{"formula": "chalcopyrite copper thiogallate", "case": "(110) face, against: ZnS", "xc": "band alignment (HSE06, as a correction to r2SCAN+rVV10)", "barrier for electrons from cubic ZnS by HSE06 [eV]": -0.36, "barrier for holes from cubic ZnS by HSE06 [eV]": -0.74, "limiting barrier from cubic ZnS by HSE06 [eV]": -0.74}